| formula | symmetry | case | theory | result |
|---|---|---|---|---|
| O3PbV | No. 99 | neutral missing O atom (Va(O)) (1-fold site), calculated in a cell of 30 atoms | GGA-PBEsol | density of states within about 0.4 eV of the Fermi level 0.411 states/eV per atom; spin polarisation near the Fermi level 83.37 %; net spin moment of the cell 7.827 μB |
| ordered Zr0.5Hf0.5N | No. 123 | - | TPSS | density of states within about 0.4 eV of the Fermi level 0.306 states/eV per atom |
| CNTi2 | No. 123 | Si at the C position (Si(C)), 1 of 8 replaced | vdW-DF2 | density of states within about 0.4 eV of the Fermi level 0.344 states/eV per atom |
| LiPt6Zn | No. 123 | - | r²SCAN | density of states within about 0.4 eV of the Fermi level 0.649 states/eV per atom |